Simulation summary

LaPr2N3 (Immm, #71) by r2SCAN shifted to the HSE06 gap → n∞ 3.65, high-frequency dielectric constant 13.3, index of refraction at 589 nm 2.64, long-wavelength birefringence 0.021, birefringence at 589 nm 0.018, photon energy at which the direct absorption coefficient reaches 1 μm⁻¹ 0.68 eV
CsRbSr2Bi2 (P4mm, #99) by r2SCAN+rVV10 shifted to the HSE06 gap → n∞ 2.58, high-frequency dielectric constant 6.65, index of refraction at 589 nm 3.30, long-wavelength birefringence 0.014, birefringence at 589 nm 0.240, photon energy at which the direct absorption coefficient reaches 1 μm⁻¹ 1.66 eV
LaNdS2F2 (P4mm) by r2SCAN shifted to the HSE06 gap → n∞ 2.29, high-frequency dielectric constant 5.26, index of refraction at 589 nm 2.40, long-wavelength birefringence 0.151, birefringence at 589 nm 0.196, photon energy at which the direct absorption coefficient reaches 1 μm⁻¹ 2.90 eV
Ba6ZrS8 (Fm-3m, #225) by r2SCAN+rVV10 shifted to the HSE06 gap → n∞ 2.15, high-frequency dielectric constant 4.62, index of refraction at 589 nm 2.27, Abbe's number 12, photon energy at which the direct absorption coefficient reaches 1 μm⁻¹ 3.26 eV, theoretical absorption onset relative to the band gap 0.10 eV
Cs3Ga2F9 (P6_3/mmc, #194) by r2SCAN shifted to the HSE06 gap → n∞ 1.48, high-frequency dielectric constant 2.21, index of refraction at 589 nm 1.49, long-wavelength birefringence 0.003, birefringence at 589 nm 0.003, Abbe's number 92
C6Br2F4 (P2_1/c, #14) by r2SCAN+rVV10 shifted to the HSE06 gap → n∞ 1.76, high-frequency dielectric constant 3.09, index of refraction at 589 nm 1.80, long-wavelength birefringence 0.222, birefringence at 589 nm 0.243, Abbe's number 26
PrTbH2I4 (P-6m2, #187) by r2SCAN+rVV10 shifted to the HSE06 gap → n∞ 2.30, high-frequency dielectric constant 5.30, index of refraction at 589 nm 2.41, long-wavelength birefringence 0.023, birefringence at 589 nm 0.035, Abbe's number 16
Sr2Te3O8 (C2/c, #15) by r2SCAN shifted to the HSE06 gap → n∞ 1.74, high-frequency dielectric constant 3.04, index of refraction at 589 nm 1.78, long-wavelength birefringence 0.100, birefringence at 589 nm 0.112, Abbe's number 30